| compound | space group | system | theory | remark | result |
|---|---|---|---|---|---|
| hafnium nitride | No. 225 | freestanding nanowire (growth direction [100], diameter 0.62 nm), 12 atoms per repeat, as Hf6N6, 300 K, current along the wire | RPBE on rescaled r2SCAN geometries | not checked against measurements | ballistic conductance at E − E_F = -0.2 eV 4.04 G₀; ballistic conductance at E − E_F = -0.1 eV 4.69 G₀; ballistic conductance at E − E_F = +0.1 eV 5.13 G₀; ballistic conductance at E − E_F = +0.2 eV 5.82 G₀ |
| zirconium disilicide | No. 63 | freestanding nanowire (growth direction [100], diameter 0.93 nm), 15 atoms per repeat, as Zr5Si10, 300 K, current along the wire | RPBE on rescaled r2SCAN geometries | not checked against measurements; partly reconstructed from the ideal cut; its moments gain little, and may vanish with more k-points; very sensitive to the Fermi level | ballistic Landauer conductance 2.15 G₀; ballistic conductance per unit area 0.241 ×10¹⁵ S/m²; ballistic conductance per unit area relative to bulk 0.707; conductivity relative to bulk at the same constant relaxation time 0.387; ratio of majority-spin to total ballistic conductance 65 % |
| rhenium | No. 194 | freestanding nanowire (growth direction [0001], diameter 1 nm), 24 atoms per repeat, 300 K, current along the wire | RPBE on rescaled r2SCAN geometries | not checked against measurements | ballistic conductance at E − E_F = -0.2 eV 11.3 G₀; ballistic conductance at E − E_F = -0.1 eV 11.9 G₀; ballistic conductance at E − E_F = +0.1 eV 12.6 G₀; ballistic conductance at E − E_F = +0.2 eV 9.49 G₀ |
| tantalum carbide | No. 225 | freestanding nanowire (growth direction [111], diameter 0.61 nm), 20 atoms per repeat, as Ta10C10, 300 K, current along the wire | RPBE on rescaled r2SCAN geometries | not checked against measurements | ballistic conductance at E − E_F = -0.2 eV 0.874 G₀; ballistic conductance at E − E_F = -0.1 eV 1.18 G₀; ballistic conductance at E − E_F = +0.1 eV 0.951 G₀; ballistic conductance at E − E_F = +0.2 eV 1.64 G₀ |
| Cu3Al | Pmmn | free-standing 0.63 nm diameter [100] nanowire, with the a axis shorter than b, 11 atoms per repeat, as Al3Cu8, 300 K, current along the wire | PBEsol on rescaled r2SCAN geometries | not checked against measurements | ballistic conductance at E − E_F = -0.2 eV 4.32 G₀; ballistic conductance at E − E_F = -0.1 eV 3.95 G₀; ballistic conductance at E − E_F = +0.1 eV 4.96 G₀; ballistic conductance at E − E_F = +0.2 eV 5.10 G₀ |
| TaSi2 | P6222 | free-standing 1 nm diameter [0001] nanowire, 36 atoms per repeat, as Ta12Si24, 300 K, current along the wire | RPBE on rescaled r2SCAN geometries | not checked against measurements; partly reconstructed from the ideal cut | ballistic Landauer conductance 1.82 G₀; ballistic conductance per unit area 0.175 ×10¹⁵ S/m²; ballistic conductance per unit area relative to bulk 0.525; conductivity relative to bulk at the same constant relaxation time 0.165 |
| Cu2Al3 | No. 164 | freestanding nanowire (growth direction [10-10], diameter 0.62 nm), 15 atoms per repeat, as Al9Cu6, 300 K, current along the wire | RPBE on rescaled r2SCAN geometries | not checked against measurements; run without spin, though it may be magnetic | ballistic conductance at E − E_F = -0.2 eV 2.90 G₀; ballistic conductance at E − E_F = -0.1 eV 3.00 G₀; ballistic conductance at E − E_F = +0.1 eV 1.89 G₀; ballistic conductance at E − E_F = +0.2 eV 2.08 G₀ |
| Al3Hf | No. 139 | freestanding nanowire (growth direction [110], diameter 0.56 nm), D022 structure, 8 atoms per repeat, as Al6Hf2, 300 K, current along the wire | r2SCAN | not checked against measurements; partly reconstructed from the ideal cut; magnetic here, unlike the bulk, perhaps spuriously; functionals differ widely on its moments | ballistic conductance at E − E_F = -0.2 eV 2.80 G₀; ballistic conductance at E − E_F = -0.1 eV 2.07 G₀; ballistic conductance at E − E_F = +0.1 eV 2.35 G₀; ballistic conductance at E − E_F = +0.2 eV 2.42 G₀ |
| Pt2Al3 | No. 164 | freestanding nanowire (growth direction [10-10], diameter 1.03 nm), 38 atoms per repeat, as Al22Pt16, 300 K, current along the wire | RPBE on rescaled r2SCAN geometries | not checked against measurements | ballistic Landauer conductance 4.73 G₀; ballistic conductance per unit area 0.430 ×10¹⁵ S/m²; ballistic conductance per unit area relative to bulk 0.904; conductivity relative to bulk at the same constant relaxation time 0.443 |
| MoP | P-6m2 | free-standing 1.91 nm diameter [2-1-10] nanowire, 64 atoms per repeat, as Mo32P32, 300 K, current along the wire | PBEsol on rescaled r2SCAN geometries | not checked against measurements | ballistic conductance at E − E_F = -0.2 eV 15.4 G₀; ballistic conductance at E − E_F = -0.1 eV 15.1 G₀; ballistic conductance at E − E_F = +0.1 eV 15.6 G₀; ballistic conductance at E − E_F = +0.2 eV 16.4 G₀ |
| platinum dialuminide | No. 225 | freestanding nanowire (growth direction [100], diameter 1.15 nm), 36 atoms per repeat, as Al24Pt12, 300 K, current along the wire | PBEsol on rescaled r2SCAN geometries | not checked against measurements; partly reconstructed from the ideal cut | ballistic conductance at E − E_F = -0.2 eV 5.54 G₀; ballistic conductance at E − E_F = -0.1 eV 5.37 G₀; ballistic conductance at E − E_F = +0.1 eV 5.36 G₀; ballistic conductance at E − E_F = +0.2 eV 5.96 G₀ |
| titanium trialuminide | No. 139 | freestanding nanowire (growth direction [100], diameter 1.02 nm), D022 structure, 20 atoms per repeat, as Al15Ti5, 300 K, current along the wire | PBEsol on rescaled r2SCAN geometries | not checked against measurements; functionals differ widely on its moments | ballistic Landauer conductance 5.17 G₀; ballistic conductance per unit area 0.491 ×10¹⁵ S/m²; ballistic conductance per unit area relative to bulk 0.893; conductivity relative to bulk at the same constant relaxation time 0.457; ratio of majority-spin to total ballistic conductance 44 % |
| Al3Ir | No. 194 | freestanding nanowire (growth direction [2-1-10], diameter 1.6 nm), 56 atoms per repeat, as Al42Ir14, 300 K, current along the wire | PBEsol on rescaled r2SCAN geometries | not checked against measurements; partly reconstructed from the ideal cut; a slightly lower magnetic state may exist | ballistic conductance at E − E_F = -0.2 eV 8.75 G₀; ballistic conductance at E − E_F = -0.1 eV 7.60 G₀; ballistic conductance at E − E_F = +0.1 eV 8.06 G₀; ballistic conductance at E − E_F = +0.2 eV 9.09 G₀ |
| IrAl | No. 221 | freestanding nanowire (growth direction [100], diameter 2.44 nm), 104 atoms per repeat, as Al52Ir52, 300 K, current along the wire | PBEsol on rescaled r2SCAN geometries | not checked against measurements | ballistic conductance at E − E_F = -0.2 eV 35.6 G₀; ballistic conductance at E − E_F = -0.1 eV 33.3 G₀; ballistic conductance at E − E_F = +0.1 eV 29.4 G₀; ballistic conductance at E − E_F = +0.2 eV 28.4 G₀ |
| Ni2Al3 | No. 164 | freestanding nanowire (growth direction [2-1-10], diameter 1.15 nm), 31 atoms per repeat, as Al19Ni12, 300 K, current along the wire | RPBE on rescaled r2SCAN geometries | not checked against measurements | ballistic conductance at E − E_F = -0.2 eV 7.09 G₀; ballistic conductance at E − E_F = -0.1 eV 6.48 G₀; ballistic conductance at E − E_F = +0.1 eV 6.26 G₀; ballistic conductance at E − E_F = +0.2 eV 6.47 G₀ |
| triniobium aluminide | No. 223 | freestanding nanowire (growth direction [110], diameter 0.92 nm), 28 atoms per repeat, as Al7Nb21, 300 K, current along the wire | r2SCAN | not checked against measurements; magnetic here, unlike the bulk, perhaps spuriously; functionals differ widely on its moments | ballistic Landauer conductance 1.32 G₀; ballistic conductance per unit area 0.152 ×10¹⁵ S/m²; ballistic conductance per unit area relative to bulk 0.152; conductivity relative to bulk at the same constant relaxation time 0.0810; ratio of majority-spin to total ballistic conductance 54 % |
| titanium disilicide | No. 63 | freestanding nanowire (growth direction [100], diameter 0.45 nm), 4 atoms per repeat, as TiSi3, 300 K, current along the wire | RPBE on rescaled r2SCAN geometries | not checked against measurements; partly reconstructed from the ideal cut; very sensitive to the Fermi level | ballistic Landauer conductance 2.04 G₀; ballistic conductance per unit area 0.963 ×10¹⁵ S/m²; ballistic conductance per unit area relative to bulk 2.70; conductivity relative to bulk at the same constant relaxation time 2.09; ratio of majority-spin to total ballistic conductance 62 % |
| scandium trialuminide | No. 221 | freestanding nanowire (growth direction [100], diameter 2.53 nm), 120 atoms per repeat, as Al90Sc30, 300 K, current along the wire | PBEsol on rescaled r2SCAN geometries | not checked against measurements | ballistic Landauer conductance 23.3 G₀; ballistic conductance per unit area 0.362 ×10¹⁵ S/m²; ballistic conductance per unit area relative to bulk 0.620; conductivity relative to bulk at the same constant relaxation time 0.356 |
| ditantalum nitride | No. 164 | freestanding nanowire (growth direction [10-10], diameter 0.62 nm), 12 atoms per repeat, as Ta8N4, 300 K, current along the wire | PBEsol + non-self-consistent spin-orbit coupling on rescaled r2SCAN geometries | not checked against measurements; run without spin, though it may be magnetic | ballistic conductance at E − E_F = -0.2 eV 0.386 G₀; ballistic conductance at E − E_F = -0.1 eV 2.10 G₀; ballistic conductance at E − E_F = +0.1 eV 3.32 G₀; ballistic conductance at E − E_F = +0.2 eV 2.31 G₀ |
| vanadium disilicide | No. 180 | freestanding nanowire (growth direction [2-1-10], diameter 0.65 nm), 12 atoms per repeat, as V4Si8, 300 K, current along the wire | PBEsol on rescaled r2SCAN geometries | not checked against measurements; partly reconstructed from the ideal cut; functionals differ widely on its moments | ballistic Landauer conductance 3.01 G₀; ballistic conductance per unit area 0.707 ×10¹⁵ S/m²; ballistic conductance per unit area relative to bulk 1.64; conductivity relative to bulk at the same constant relaxation time 2.12; ratio of majority-spin to total ballistic conductance 54 % |
| titanium | No. 194 | freestanding nanowire (growth direction [10-10], diameter 0.42 nm), 4 atoms per repeat, 300 K, current along the wire | RPBE on rescaled r2SCAN geometries | not checked against measurements | ballistic conductance at E − E_F = -0.2 eV 3.65 G₀; ballistic conductance at E − E_F = -0.1 eV 3.92 G₀; ballistic conductance at E − E_F = +0.1 eV 3.90 G₀; ballistic conductance at E − E_F = +0.2 eV 3.19 G₀ |
| OsAl | No. 221 | freestanding nanowire (growth direction [110], diameter 0.99 nm), 24 atoms per repeat, as Al12Os12, 300 K, current along the wire | PBEsol + non-self-consistent spin-orbit coupling on rescaled r2SCAN geometries | not checked against measurements; partly reconstructed from the ideal cut; very sensitive to the Fermi level | ballistic conductance at E − E_F = -0.2 eV 1.80 G₀; ballistic conductance at E − E_F = -0.1 eV 1.43 G₀; ballistic conductance at E − E_F = +0.1 eV 2.90 G₀; ballistic conductance at E − E_F = +0.2 eV 4.50 G₀ |
| Ru2Al3 | No. 139 | freestanding nanowire (growth direction [100], diameter 0.63 nm), 7 atoms per repeat, as Al4Ru3, 300 K, current along the wire | r2SCAN | not checked against measurements; magnetic here, unlike the bulk, perhaps spuriously; its moments gain little, and may vanish with more k-points | ballistic conductance at E − E_F = -0.2 eV 5.69 G₀; ballistic conductance at E − E_F = -0.1 eV 5.01 G₀; ballistic conductance at E − E_F = +0.1 eV 3.23 G₀; ballistic conductance at E − E_F = +0.2 eV 2.85 G₀ |
| AuAl2 | Fm-3m | free-standing 1.07 nm diameter [110] nanowire, 21 atoms per repeat, as Al14Au7, 300 K, current along the wire | r2SCAN | not checked against measurements; partly reconstructed from the ideal cut | ballistic Landauer conductance 6.44 G₀; ballistic conductance per unit area 0.559 ×10¹⁵ S/m²; ballistic conductance per unit area relative to bulk 0.784; conductivity relative to bulk at the same constant relaxation time 0.527 |
| WC | P-6m2 | free-standing 1.49 nm diameter [10-10] nanowire, 84 atoms per repeat, as W42C42, 300 K, current along the wire | r2SCAN | not checked against measurements; magnetic here, unlike the bulk, perhaps spuriously; functionals differ widely on its moments; the k-mesh may miscount a channel | ballistic Landauer conductance 3.25 G₀; ballistic conductance per unit area 0.145 ×10¹⁵ S/m²; ballistic conductance per unit area relative to bulk 0.548; conductivity relative to bulk at the same constant relaxation time 0.131; ratio of majority-spin to total ballistic conductance 44 % |
| osmium monosilicide | No. 221 | freestanding nanowire (growth direction [110], diameter 0.79 nm), 16 atoms per repeat, as Os8Si8, 300 K, current along the wire | RPBE on rescaled r2SCAN geometries | not checked against measurements | ballistic Landauer conductance 5.81 G₀; ballistic conductance per unit area 0.902 ×10¹⁵ S/m²; ballistic conductance per unit area relative to bulk 1.88; conductivity relative to bulk at the same constant relaxation time 0.848; ratio of majority-spin to total ballistic conductance 42 % |
| tantalum | No. 229 | freestanding nanowire (growth direction [111], diameter 1.97 nm), 48 atoms per repeat, 300 K, current along the wire | r2SCAN | not checked against measurements; its moments are unsure; another spin state competes; the k-mesh may miscount a channel | ballistic conductance at E − E_F = -0.2 eV 28.7 G₀; ballistic conductance at E − E_F = -0.1 eV 26.9 G₀; ballistic conductance at E − E_F = +0.1 eV 28.5 G₀; ballistic conductance at E − E_F = +0.2 eV 27.9 G₀ |
| palladium monosilicide | No. 62 | freestanding nanowire (growth direction [100], diameter 0.64 nm), 12 atoms per repeat, as Pd6Si6, 300 K, current along the wire | PBEsol on rescaled r2SCAN geometries | not checked against measurements; gapped, so only thermal carriers conduct and the value is very unsure | ballistic Landauer conductance 1.15 G₀; ballistic conductance per unit area 0.284 ×10¹⁵ S/m²; ballistic conductance per unit area relative to bulk 0.470; conductivity relative to bulk at the same constant relaxation time 0.132 |
| tantalum nitride | No. 225 | freestanding nanowire (growth direction [100], diameter 0.43 nm), 6 atoms per repeat, as Ta3N3, 300 K, current along the wire | PBEsol on rescaled r2SCAN geometries | not checked against measurements | ballistic Landauer conductance 2.45 G₀; ballistic conductance per unit area 1.32 ×10¹⁵ S/m²; ballistic conductance per unit area relative to bulk 0.881; conductivity relative to bulk at the same constant relaxation time 0.476 |
| rhodium | No. 225 | freestanding nanowire (growth direction [100], diameter 0.98 nm), 21 atoms per repeat, 300 K, current along the wire | PBEsol on rescaled r2SCAN geometries | not checked against measurements; functionals differ widely on its moments | ballistic conductance at E − E_F = -0.2 eV 11.6 G₀; ballistic conductance at E − E_F = +0.2 eV 12.4 G₀ |
| trimolybdenum silicide | No. 223 | freestanding nanowire (growth direction [110], diameter 0.64 nm), 15 atoms per repeat, as Mo11Si4, 300 K, current along the wire | r2SCAN | not checked against measurements; magnetic here, unlike the bulk, perhaps spuriously; functionals differ widely on its moments; its moments gain little, and may vanish with more k-points; very sensitive to the Fermi level | ballistic Landauer conductance 0.902 G₀; ballistic conductance per unit area 0.220 ×10¹⁵ S/m²; ballistic conductance per unit area relative to bulk 0.282; conductivity relative to bulk at the same constant relaxation time 0.0662; ratio of majority-spin to total ballistic conductance 61 % |
| platinum silicide | No. 62 | freestanding nanowire (growth direction [010], diameter 1.35 nm), 34 atoms per repeat, as Pt17Si17, 300 K, current along the wire | PBEsol + non-self-consistent spin-orbit coupling on rescaled r2SCAN geometries | not checked against measurements | ballistic Landauer conductance 8.32 G₀; ballistic conductance per unit area 0.458 ×10¹⁵ S/m²; ballistic conductance per unit area relative to bulk 1.13; conductivity relative to bulk at the same constant relaxation time 0.706 |